initially bare α-quartz SiO2(0001), closed by siloxane bridges, then modified (added HF: 4.9 per nm²), recoil ejection of SiF2 from the surface, kick along the outward normal to the group SiF2 as a whole, which has 2 Si-O bonds to the surface and whose Si lies 1.34 Å below the highest atom, 1.44 nm² cell at 0 K, one trajectory after a recoil of 17.77 eV, the departing fragment being the kicked atoms with any ligands that hung on them, less any that have broken away by r2SCAN molecular dynamics (remark: may be off, as the trajectory didn't conserve energy well) -> surface-normal kinetic energy of the escaping fragment at 214.95 fs 0.20 eV, surface-normal kinetic energy of the escaping fragment at 267.45 fs 0.34 eV, surface-normal kinetic energy of the escaping fragment at 325.45 fs 0.38 eV
interstitial H in amorphous In-W oxide (In:W = 5:1), 165-atom sample no. 1 by HISS + transition-state theory with r2SCAN prefactors (remark: a learned potential made the glass; the activation energy is too high, to judge by measurements on In-Ga-Zn oxides) -> E$_a$(D) of the defect (q = +1, 100–400 °C) 1.32 eV, common logarithm of the pre-exponential diffusion constant D₀ in cm² s⁻¹, charge state +1, 100 to 400 °C -1.8